Simulation summary

Compound	Space group	System	Functional	Mean atomic volume [Å³ per atom]
BaScAuTe3	#63	-0.8% biaxial strain in the (001) plane	GGA-PBEsol	28.7